We ran r2SCAN on the HfZr2Si(1 1 1) surface (P42/n, no. 86) and found that its electron work function is 3.83 eV.
We ran r2SCAN on the AcAl2(1 1 0) surface (I41/amd, no. 141) and found that its electron work function is 3.42 eV.
We ran r2SCAN on the PrPdGa2(0 1 0) surface (Cmcm, no. 63) and found that its electron work function is 3.15 eV.
When the B2 ruthenium aluminide(2 1 0) surface is calculated with PBEsol, the electron work function is 4.45 eV.
When the Sc2CoRu(1 1 1) surface (Fm-3m, no. 225) is calculated with r2SCAN, the electron work function is 3.47 eV.
When the ordered Ta0.5Nb0.5(2 1 2) surface (P42/mmc, no. 131) is calculated with r2SCAN, the electron work function is 3.76 eV.
When the BaY2Sn2Se(0 0 1) surface (Pmmn, no. 59) is calculated with r2SCAN+rVV10, the electron work function is 1.65 eV.
We ran r2SCAN on the HfFeAs(1 0 1) surface (Pnma, no. 62) and found that its electron work function is 3.64 eV.
We ran r2SCAN on the YZrNi2(1 1 0) surface (Amm2, no. 38) (without spin polarization) and found that its electron work function is 3.03 eV.
We ran r2SCAN on the Zr3Ni(1 7 0) surface (Cmcm, no. 63) (without spin polarization) and found that its electron work function is 3.84 eV.
We ran r2SCAN+rVV10 on the (100) surface of CaPtBi (F-43m) and found that its electron work function is 4.05 eV.
We ran r2SCAN on the rhodium diselenide(0 0 1) surface (Pnma, no. 62) and found that its electron work function is 5.26 eV.
When the RhPdAuIn2(1 0 0) surface (Cmmm, no. 65) is calculated with r2SCAN, the electron work function is 4.57 eV.
We ran r2SCAN on the (310) surface of Mg13Hg4Al12 (I-43m) and found that its electron work function is 3.78 eV.
We ran r2SCAN on the (013) surface of MoPt2-type VPt2 (Immm) and found that its electron work function is 4.94 eV.
When the BaPtIn2(1 3 0) surface (Cmcm, no. 63) is calculated with r2SCAN, the electron work function is 3.37 eV.
When the Tm2InSi2(1 0 0) surface (P4/mbm, no. 127) is calculated with r2SCAN, the electron work function is 3.97 eV.
We ran r2SCAN on the Ir4SnSb3(0 0 1) surface (Pmmn, no. 59) and found that its electron work function is 4.85 eV.
When the (110) surface of CoRuP2 (Pmc21) (no spin) is calculated with r2SCAN, the electron work function is 5.29 eV.
When the (11-24) surface of ZrAgZn (P63/mmc) is calculated with r2SCAN, the electron work function is 3.97 eV.
We ran r2SCAN on the Y2C2Te(1 1 -2) surface (C2/m, no. 12) and found that its electron work function is 2.97 eV.
When the Ni4PdPtIr2O16(0 1 0) surface (Cmm2, no. 35) is calculated with r2SCAN, the electron work function is 7.08 eV.
When the Hf2ReIr(2 0 1) surface (P4/mmm, no. 123) is calculated with r2SCAN, the electron work function is 3.83 eV.
We ran r2SCAN on the SrY2Ge2Te(0 0 1) surface (Pmmn, no. 59) and found that its electron work function is 3.29 eV.
When the dizirconium silicide(1 1 1) surface (I4/mcm, no. 140) is calculated with r2SCAN, the electron work function is 3.66 eV.
When the MgCuGa2(0 0 1) surface (Pnma, no. 62) is calculated with r2SCAN, the electron work function is 4.01 eV.
We ran r2SCAN on the MnHfN2(1 1 0) surface (Pna21, no. 33) and found that its electron work function is 3.72 eV.
When the Cs2AuH2(1 1 2) surface (P4/mnc, no. 128) is calculated with r2SCAN+rVV10, the electron work function is 1.89 eV.
When the Y2Zn3(0 1 0) surface (Cmcm, no. 63) is calculated with r2SCAN, the electron work function is 2.93 eV.
When the (001) surface of CaTi3Sb4 (Fmmm) is calculated with r2SCAN+rVV10, the electron work function is 3.55 eV.
When the (112) surface of Th2CoGe2 (C2/m) is calculated with r2SCAN, the electron work function is 3.67 eV.
When the Hf8C2O(1 1 1) surface (C2/m, no. 12) is calculated with r2SCAN, the electron work function is 3.39 eV.